Calculated properties

According to RPBE-D3//r²SCAN+rVV10, hexafluoroacetylacetone (enol) adsorbed on fluorinated monoclinic HfO2(001), with 7.6 bridging F per nm² (coverage 0.95 per nm², reacted: split into C5HO2F6 (on Hf) and H (on O), 1 O-H bond opened) (remark: not checked against measurements; one of several forms of this termination; the surface is metastable, as it has a lower form; other products may be lower) has a reactive adsorption energy E_ads vs. gas-phase adsorbate (more negative = stronger binding) of -0.71 eV.

According to RPBE, diffusion of the Al self-interstitial along the Σ7 (321)[-111] symmetric tilt grain boundary in CsCl-type NiAl (remark: not checked against measurements; a path might leave an antisite behind; may depend on the cell's width) has a migration activation energy Ea,m parallel to [14̄5] of 1.20 eV.